kyanite (Al₂SiO₅), temperature: 600; HSE06; lattice thermal conductivity (LTC) along the highest-LTC direction, HSE06-BTE, 600 K 11.72 W/(m·K); Tr(κ_L)/3 of the isotope-pure crystal at 600 K from the phonon Boltzmann equation with HSE06 10.17 W/(m·K); four-phonon scattering fraction for heat-carrying phonons at 600 K (BTE, HSE06) 4.6 %; thermal-conductivity-weighted median phonon mean free path at 600 K from HSE06 BTE calculations 31.3 nm; κ_L along a at 600 K (HSE06, BTE) 9.29 W/(m·K); lattice thermal conductivity along the b axis at 600 K from the Boltzmann transport equation with HSE06 10.66 W/(m·K)
lanthanum vanadium oxide LaVO₄ [#14], temperature: 600; HSE06; lattice thermal conductivity (LTC) along the highest-LTC direction, HSE06-BTE, 600 K 1.49 W/(m·K); Tr(κ_L)/3 of the isotope-pure crystal at 600 K from the phonon Boltzmann equation with HSE06 1.35 W/(m·K); four-phonon scattering fraction for heat-carrying phonons at 600 K (BTE, HSE06) 17.2 %; thermal-conductivity-weighted median phonon mean free path at 600 K from HSE06 BTE calculations 2.8 nm; κ_L along a at 600 K (HSE06, BTE) 1.22 W/(m·K); lattice thermal conductivity along the b axis at 600 K from the Boltzmann transport equation with HSE06 1.33 W/(m·K)